DFT results

We ran RPBE on trigonal In₅GaN₅Sb (space group P3m1) and found that its ΔH_f is 0.19 eV/atom.

When tetragonal AuCu₂AsS₄ (space group P4̄2m) is calculated with PBEsol+D3 (remark: doubtful: it includes the strain energy of another functional's geometry), the ΔH_f is -0.15 eV/atom.

We ran WC on VZrS2Se2 (space group P-3m1) (remark: doubtful: it includes the strain energy of another functional's geometry) and found that its ΔH_f is -1.10 eV/atom.

We ran PET-OMAD-S (machine-learned potential) on Li2Zn (space group R3m) and found that its ΔH_f is -0.04 eV/atom.

We ran GGA-PBEsol on trigonal rubidium zinc platinum chloride Rb₂ZnPtCl₆ (space group P3̄m1) (remark: doubtful: a missing or small moment may come from starting with too little spin, or none) and found that its ΔH_f is -1.16 eV/atom.

We ran PET-OMat-S (machine-learned potential) on orthorhombic ordered Sc₀.₅In₀.₅N (space group Amm2) and found that its ΔH_f is -0.81 eV/atom.

We ran MACE-MPA-0+D3(BJ) (machine-learned potential) on hexagonal ordered InSe₀.₂₅S₀.₇₅ (space group P6̄m2) and found that its ΔH_f is -0.58 eV/atom.

When tetragonal Fe-Ni compound Fe₄Ni (space group I4/mmm) is calculated with GGA-PBEsol, the ΔH_f is 0.05 eV/atom.

We ran GGA-PBE on tetragonal lithium strontium nitride Li₄SrN₂ (space group I4₁/amd) (remark: doubtful: it includes the strain energy of another functional's geometry) and found that its ΔH_f is -0.46 eV/atom.

We ran DFT-LDA on GeO2 (space group I41/amd) and found that its ΔH_f is -1.95 eV/atom. When GeO2 (phase not stated) is measured, the formation enthalpy is -580 kJ/mol (298 K).

When TiMoN2 (space group P63/mmc) is calculated with SevenNet-l3i5 (machine-learned potential), the ΔH_f is -0.95 eV/atom.

We ran GGA-PBEsol on monoclinic ordered Cd₀.₇₅Hg₀.₂₅S (space group Pm) and found that its ΔH_f is -0.54 eV/atom.